## NHN* dissociation to N2* + H* at the (321) surface of molybdenum
r2SCAN+rVV10//rev-vdW-DF2 results
remark: not checked against measurements
reaction energy with each species adsorbed separately: -1.06 eV

## the reaction Ru(PF3)4* → Ru(PF3)3* + PF3* on Ru/Si-terminated CsCl-type RuSi(110)
r2SCAN+rVV10//rev-vdW-DF2 results
remark: this method puts whole depositions too far uphill
reaction energy with each species adsorbed separately: -1.66 eV

## SiCl_ads + H_ads -> HCl_ads + Si_ads on CoSi(100) (mixed Co/Si-terminated)
r2SCAN+rVV10//rev-vdW-DF2 results
remark: not checked against measurements; the slab's lower magnetic state isn't used
reaction energy with each species adsorbed separately: 0.96 eV

## scission of surface-bound Ru(PF3)5 into surface-bound Ru(PF3)4 and PF3 on Ru(0001) predosed with N to 3.8 atoms/nm², surface cell area 1.59 nm²
optB88-vdW//rev-vdW-DF2 results
remark: this method puts whole depositions too far uphill; an adsorbed state may be short-lived
reaction energy with each species adsorbed separately: -1.90 eV

## dissociation of adsorbed MoOCl into MoO* and Cl* on Si-terminated t-MoSi2(112) (tetragonal)
RPBE//rev-vdW-DF2 results
remark: this method puts whole depositions too far uphill
reaction energy with each species adsorbed separately: 0.02 eV

## SiH3CH3(a) → CH3(a) + SiH3(a) at the Si-terminated WSi2(112) surface, tetragonal polymorph
RPBE//rev-vdW-DF2 results
remark: not checked against measurements
reaction energy with each species adsorbed separately: -1.19 eV

## H-covered Si(110) surface, apart from the reacting sites, reaction InCl3(g) → InCl2* + Cl* (dissociative adsorption) at two bonded surface atoms (bare Si and bare Si), 1.25 nm² surface cell
RPBE//r2SCAN+rVV10 results
remark: not checked against measurements
E_rxn (product vs. separated reactants): -2.02 eV

## elementary step Ir(cyclo[CCHCHCHCH])(C2H4)2(ads) → Ir(C2H4)2(ads) + cyclo[CCHCHCHCH](ads) on the Ir(111) surface
r2SCAN+rVV10//rev-vdW-DF2 results
remark: this method puts whole depositions too far uphill
reaction energy with each species adsorbed separately: 0.50 eV